Simulation summary

compound & space group & case & theory & remark & result \\
\hline
KMgAs & P4/nmm & (100) biaxial strain, ε$_∥$ = +3%, ε$_⊥$ = 0 & PBE & - & wavenumber of the lowest-lying optical phonon at the Brillouin zone centre (negative if imaginary) 89.30 cm^-1 \\
yttrium orthoniobate (YNbO$_4$) & Cmmm & - & PET-OMat-S (machine-learned potential) & - & wavenumber of the lowest-lying optical phonon at the Brillouin zone centre (negative if imaginary) -219.0 cm^-1 \\
PbFCl-type calcium hydride bromide & - & (001) biaxial strain, ε$_∥$ = +2%, ε$_⊥$ = 0 & PBE+D3(BJ) & - & wavenumber of the lowest-lying optical phonon at the Brillouin zone centre (negative if imaginary) 79.87 cm^-1 \\
H4 K4 Ni1 Pt1 & #123 & -1% uniaxial strain along [110] & PBEsol & - & wavenumber of the lowest-lying optical phonon at the Brillouin zone centre (negative if imaginary) 33.53 cm^-1 \\
wurtzite cadmium(II) selenide & P6$_3$mc & +1.5% shear, axes [11-20] and [1-100] & LDA & - & wavenumber of the lowest-lying optical phonon at the Brillouin zone centre (negative if imaginary) 33.08 cm^-1 \\
CoSe & P63/mmc & at 2 GPa & vdW-DF-C09 & - & wavenumber of the lowest-lying optical phonon at the Brillouin zone centre (negative if imaginary) 101.3 cm^-1 \\
ilmenite-type lithium metaarsenate & - & - & r2SCAN & - & wavenumber of the lowest-lying optical phonon at the Brillouin zone centre (negative if imaginary) 204.6 cm^-1; mean clamped-ion dielectric constant 3.339; static refractive index n(0) averaged over directions 1.827; n$_e$ − n$_o$ -0.203 \\
lanthanum aluminium oxide (LaAlO$_3$) & Imma & - & PBE & doubtful & wavenumber of the lowest-lying optical phonon at the Brillouin zone centre (negative if imaginary) 51.68 cm^-1 \\
FeCo$_5$Pt$_6$ & Cmmm & - & EAM (force field) & - & wavenumber of the lowest-lying optical phonon at the Brillouin zone centre (negative if imaginary) 53.24 cm^-1 \\
Ag$_4$SbAs & P4mm & - & PET-MAD-S 1.6 (machine-learned potential) & - & wavenumber of the lowest-lying optical phonon at the Brillouin zone centre (negative if imaginary) 37.35 cm^-1 \\
InAlP$_2$ & P-4m2 & uniaxial strain ∥ [110]: -0.5% & GFN1-xTB (tight binding) & - & wavenumber of the lowest-lying optical phonon at the Brillouin zone centre (negative if imaginary) 66.94 cm^-1 \\
vacancy-ordered double perovskite rubidium hexabromoplatinate(IV) & - & at the lattice parameters of K$_2$PtBr$_6$ & PBE & - & wavenumber of the lowest-lying optical phonon at the Brillouin zone centre (negative if imaginary) 17.66 cm^-1; n$_e$ − n$_o$ 0.000 \\